DFT results

According to B3LYP-D4/C-PCM, the second transition state in the aqueous cleavage of the Ge-O bond of Ge(OH)3-OH by acid hydrolysis with H3O⁺ (3 further explicit waters, etchant at 1 mol/L, associative path; at this point: Ge-O breaks and H transfer) has a length of the Ge–O bond to the leaving group of 2.172 Å and an imag. freq. (abs. value) of 429 1/cm.
At the B3LYP-D4/C-PCM level, the first transition state in the aqueous cleavage of the Ge-O bond of Ge(OH)F2-OSiH3 (a cluster model of SiGe's oxide) by F⁻ (3 further explicit waters, etchant at 1 mol/L, associative path; at this point: Ge-O forms) shows a length of the Ge–O bond to the leaving group of 1.736 Å, an imag. freq. (abs. value) of 32 1/cm, a length of the forming Ge–O bond of 3.485 Å and an angle θ between the incipient bond and the bond to the leaving group (LG) of 69 degrees.
According to B3LYP-D4/C-PCM, the intermediate in the aqueous cleavage of the Ge-O bond of Ge(OH)3-OGe(OH)3 (a cluster model of GeO2) by HF2⁻ (2 further explicit waters, etchant at 1 mol/L, associative path; at this point: adduct) has a length of the Ge–O bond to the leaving group of 1.884 Å, a d(Ge–F) of the new bond of 1.871 Å and a bond angle between the newly attached and departing groups of 179 degrees.
At the B3LYP-D4/C-PCM level, the third intermediate in the aqueous cleavage of the Ge-O bond of Ge(OH)3-OSiH3 (a cluster model of SiGe's oxide) by water (2 further explicit waters, in pure water, associative path; at this point: adduct) shows a length of the Ge–O bond to the leaving group of 2.148 Å.
According to B3LYP-D4/C-PCM, the second intermediate in the aqueous cleavage of the Ge-O bond of Ge(GeH3)2(OH)-OGeH3 (a cluster model of germanium's native oxide) by H3PO4 (3 further explicit waters, etchant at 1 mol/L, associative path; at this point: adduct) has a length of the Ge–O bond to the leaving group of 2.010 Å.
At the B3LYP-D4/C-PCM level, the second intermediate in the aqueous cleavage of the Ge-O bond of GeF3-OSi(OH)3 (a cluster model of a silicate of Ge) by F⁻ (3 further explicit waters, etchant at 1 mol/L, associative path; at this point: adduct) shows a length of the Ge–O bond to the leaving group of 1.824 Å.
At the B3LYP-D4/C-PCM level, the intermediate in the aqueous cleavage of the Ge-O bond of Ge(SiH3)3-OH (a cluster model of SiGe) by OH⁻ (3 further explicit waters, etchant at 1 mol/L, associative path; at this point: adduct) shows a length of the Ge–O bond to the leaving group of 2.231 Å.
At the B3LYP-D4/C-PCM level, the fifth transition state in the aqueous cleavage of the Ge-O bond of GeF3-OSiH3 (a cluster model of SiGe's oxide) by acid hydrolysis with H3O⁺ (3 further explicit waters, etchant at 1 mol/L, associative path; at this point: Ge-O breaks) shows a length of the Ge–O bond to the leaving group of 2.785 Å and an imag. freq. (abs. value) of 90 1/cm.
At the B3LYP-D4/C-PCM level, the GeO₂ model cluster Ge(OGeH₃)₂(OH)-OGeH₃ at the second transition state of its germanium–oxygen bond scission by H₃PO₄ in aqueous medium (3 further explicit waters, etchant at 1 mol/L, associative path; at this point: 2 H transfers) shows a length of the Ge–O bond to the leaving group of 1.874 Å and an imag. freq. (abs. value) of 614 1/cm.